DFT results

[GGA-PBEsol] TiNi5BSi2 (Amm2): mean bond length at the Ni site for 2-fold coordination = 2.199 Å